crystal  space group  case  theory  electron work function [eV]
Au2Pd3Sn2  C2/m  (001) surface, 13.0 Å film  DFT-PBEsol  4.65
Ca4Zn2Al  R-3m  (0001) surface, 8.4 Å film  DFT (LDA)  2.69
tetragonal Cu8Ge(100) surface  I4/mmm, #139  7.6 Å thin film  r²SCAN+SOC  4.50
monoclinic FeNb2S6  C2/m, #12  isolated sheet, 2L  SOGGA  5.58
Pt4Ni5  -  slab model of the (100) surface, ~8 Å slab cut parallel to the {110} planes of the cubic parent structure  DFT-PBEsol  4.95
Hf3Si2  P4/mbm  (100) surface, 10.5 Å film  DFT (r2SCAN)  3.82
BaMg2AgSi  I4mm  (100) surface, 4.5 Å film  HSEsol  2.36
tetragonal Ni4Zn3Ge(100) surface  I4/mmm, #139  3.8 Å thin film  DFT (r2SCAN)  4.55